DFT results

According to r²SCAN, WPd2 (Immm) (+3% biaxial strain in the (001) plane) (remark: without LO-TO splitting) has a top zone-centre optical mode of 225 cm^-1.